First-principles data

Crystal  Case  Functional  Remark  Result
P63mc GaN containing 1.2×10²¹ cm⁻³ of Zn_Ga substitutional defects (2.78% of Ga sites)  periodic array of neutral dopants, at the undoped r2SCAN lattice, no spin-orbit coupling  TASK on r2SCAN geometries  not checked against measurements; the mass is rough, as the band is strongly mixed  zone-folding-corrected Fermi velocity ratio vF(doped)/vF(undoped band) 0.94
3C-SiC:Sn (F-43m, [Sn] = 1.8×10²¹ cm⁻³, 3.7% of C sites)  periodic array of neutral dopants, at the undoped r2SCAN lattice, no spin-orbit coupling  TASK on r2SCAN geometries  not checked against measurements  conduction electron group velocity as a fraction of the undoped band's at the filling level for one electron per dopant atom, corrected for folding by the dopant superlattice 1; unfolded conduction-band spectral weight at the Fermi level expected for one electron per dopant 82 %; Sn-projected weight of the conduction band at the EF expected for one electron per dopant 5.6 %; projected weight of the undoped conduction band on the atom to be replaced, at the level one electron per dopant would reach 1.1 %
2H-MoSe2:P (P63/mmc, [P] = 5.0×10²⁰ cm⁻³, 1.56% of Se sites)  bulk layered crystal, periodic array of neutral dopants, at the undoped r2SCAN+rVV10 lattice, no spin-orbit coupling  TASK on r2SCAN+rVV10 geometries  not checked against measurements; the mass is rough, as the band is strongly mixed  zone-folding-corrected Fermi velocity ratio vF(doped)/vF(undoped band) 0.83
lead-doped silicon (Fd-3m) with a substitutional dopant concentration of 7.7×10²⁰ cm⁻³ (1.56 at.%)  periodic array of neutral dopants, at the undoped r2SCAN lattice, no spin-orbit coupling  TASK on r2SCAN geometries  not checked against measurements  conduction electron group velocity as a fraction of the undoped band's at the filling level for one electron per dopant atom, corrected for folding by the dopant superlattice 1; unfolded conduction-band spectral weight at the Fermi level expected for one electron per dopant 91 %; Pb-projected weight of the conduction band at the EF expected for one electron per dopant 3.0 %; projected weight of the undoped conduction band on the atom to be replaced, at the level one electron per dopant would reach 1.6 %